DFT results

formula	symmetry	case	theory	remark	result
HfS	I41md	-	r2SCAN meta-GGA	without LO-TO splitting	top zone-centre optical mode 361 1/cm
NdRbO2	R-3m	at a temperature of 600 K	r2SCAN meta-GGA	-	κ_L 2.6 W/m·K; κ_L (isotopically pure) 2.6 W/m·K; lattice thermal conductivity including grain-boundary scattering (100 nm grains) 2.3 W/m·K; phonon thermal diffusivity 1.2 mm²/s; C_V 2.13 MJ/(m³ K); heat-capacity-weighted anharmonic phonon linewidth as a percentage of frequency 5.9
Fe2Sr3TeO9	P-3m1	-	r²SCAN+U and HSE06	-	high-frequency relative permittivity 4.38; ionic dielectric constant ε_ion 23.1; index of refraction (n) 2.09; birefringence 0.049; optical reflectivity at photon energies below E_g 0.125; high-frequency polarizability α_∞ 23.5 Å³ per formula unit
FeScSi	Pnma	-	r2SCAN meta-GGA	-	percentage change in lattice constant a for a volume change of 1% 0.26; per cent change in b-axis length for a unit-cell volume change of 1 per cent 0.45; linear strain along c (%) per 1% increase in volume 0.30
ScMgCu3Se4	P-43m	at a temperature of 300 K	r2SCAN meta-GGA	-	κ_L 2.3 W/m·K; κ_L (isotopically pure) 2.3 W/m·K; lattice thermal conductivity including grain-boundary scattering (100 nm grains) 1.3 W/m·K; phonon thermal diffusivity 1.3 mm²/s; C_V 1.79 MJ/(m³ K); heat-capacity-weighted anharmonic phonon linewidth as a percentage of frequency 3.8
η-Ta2N3	Pnma	holes	HSE06+SOC	-	thermopower at 600 K for a doping level of 1e+18 cm⁻³ 11 uV/K; thermopower at 600 K for a doping level of 1e+19 cm⁻³ 11 uV/K; thermopower at 600 K for a doping level of 1e+20 cm⁻³ 11 uV/K; thermopower at 600 K for a doping level of 1e+21 cm⁻³ 8 uV/K
Zn2IrNi	P4/mmm	-	r2SCAN meta-GGA	-	high-energy cut-off of the phonon spectrum 36 meV
Mg3Se2S	Immm	electrons	HSE06+SOC	-	thermopower at 900 K for a doping level of 1e+18 cm⁻³ -582 uV/K; thermopower at 900 K for a doping level of 1e+19 cm⁻³ -385 uV/K; thermopower at 900 K for a doping level of 1e+20 cm⁻³ -197 uV/K; thermopower at 900 K for a doping level of 1e+21 cm⁻³ -61 uV/K
Ta2MnS6	C2/m	at a temperature of 300 K	r²SCAN+rVV10	-	lattice thermal conductivity κ_L in the a direction 2.7 W/m·K; κ_lat (b axis) 29 W/m·K; κ_lat (c axis) 11 W/m·K
ScKTeSe	R3m	at a temperature of 300 K	r²SCAN+rVV10	-	κ_L 3.7 W/m·K; κ_L (isotopically pure) 3.7 W/m·K; lattice thermal conductivity including grain-boundary scattering (100 nm grains) 3.0 W/m·K; phonon thermal diffusivity 2.6 mm²/s; C_V 1.39 MJ/(m³ K); heat-capacity-weighted anharmonic phonon linewidth as a percentage of frequency 1.8
Ag2SrTe2	P-3m1	hole carriers	HSE06+SOC	-	thermopower at room temperature for a doping level of 1e+18 cm⁻³ 372 uV/K; thermopower at room temperature for a doping level of 1e+19 cm⁻³ 203 uV/K; thermopower at room temperature for a doping level of 1e+20 cm⁻³ 102 uV/K; thermopower at room temperature for a doping level of 1e+21 cm⁻³ 27 uV/K
Al(SO4)F	C2/c	at 300 K	r2SCAN meta-GGA	-	third-order force as a percentage of the second-order force for classical thermal displacements 12; percentage share of four-phonon interactions in the scattering of heat-conducting phonons 21; percentage of lattice thermal conductivity from wave-like tunnelling 5